Computed values

crystal  symmetry  theory  highest zone-centre vibrational wavenumber excluding the longitudinal-optical (LO) shift [cm-1]  Raman shift of the strongest line from 120 to 400 cm⁻¹ [cm-1]  dS/dΩ of the strongest Raman line within 120–400 cm⁻¹ [10⁻⁹ per cm and steradian]  differential Raman cross-section per unit volume summed over all non-LO lines between 120 and 400 cm⁻¹ [10⁻⁹ per cm and steradian]  area of the most intense Raman band in the 120–400 cm⁻¹ range as a percentage of the full-spectrum area [%]
CsPaF₆  R-3  r2SCAN  592  204  33.4  57.4  26